Simulation summary

| compound | space group | case | functional | remark | result |
|---|---|---|---|---|---|
| yttrium bromide (YBr) | P-3m1 | in the unit cell of YI | LDA | - | N(E) within ~0.2 eV of EF 1.576 states/eV per atom; mean carrier speed at the Fermi energy 1.715 10⁵ m/s |
| Ti3Ta2Ru4Cu intermetallic | P4mm | +0.8% equibiaxial strain in (001) | GGA-PBEsol | - | N(E) within ~0.2 eV of EF 0.472 states/eV per atom; energy relative to the unstrained structure 2.097 meV atom⁻¹; mean in-plane normal stress in the tension-positive convention 2.985 GPa |
| Ti2SiGe | Pmma | +1.5% biaxial strain in the (100) plane | GGA-PBEsol | - | N(E) within ~0.2 eV of EF 0.459 states/eV per atom; energy relative to the unstrained structure 1.476 meV atom⁻¹; mean in-plane normal stress in the tension-positive convention 1.516 GPa |
| RbBi2 | Fd-3m | - | GGA-PBE | doubtful | N(E) within ~0.2 eV of EF 0.654 states/eV per atom |
| tungsten platinum sulfide (WPtS4) | P-6m2 | - | optB88-vdW | - | N(E) within ~0.2 eV of EF 0.519 states/eV per atom |
| VNbAl6 intermetallic | C2/m | pressurized to 8 GPa | vdW-DF | doubtful | N(E) within ~0.2 eV of EF 0.152 states/eV per atom |
| cadmium aluminum lead carbide (Cd3Al2Pb3C2) | P-6m2 | pressurized to 3 GPa | r2SCAN+D3(BJ) | - | N(E) within ~0.2 eV of EF 0.413 states/eV per atom |
| hafnium titanium iridium silicide (HfTi2IrSi4) | Pm | -1.5% equibiaxial strain in (001) | LAK | - | N(E) within ~0.2 eV of EF 0.443 states/eV per atom |
| titanium iridium oxide (TiIrO4) | Cmmm | uniaxial strain ε = +2% along [001] | GGA-PBEsol | - | N(E) within ~0.2 eV of EF 0.375 states/eV per atom; energy relative to the unstrained structure 5.268 meV atom⁻¹; σ_uniaxial (tensile > 0) 8.052 GPa |
| yttrium copper sulfide (Y2CuS4) | I4/mmm | in the unit cell of Ce2CuS4 | r²SCAN | doubtful | N(E) within ~0.2 eV of EF 0.157 states/eV per atom |
| WHfSTe3 | P3m1 | - | LDA | - | N(E) within ~0.2 eV of EF 0.373 states/eV per atom |
| RuO2 | P42/mnm | +2% biaxial strain in the (001) plane | LDA | - | N(E) within ~0.2 eV of EF 0.627 states/eV per atom; energy relative to the unstrained structure 11.29 meV atom⁻¹; mean in-plane normal stress in the tension-positive convention 8.331 GPa |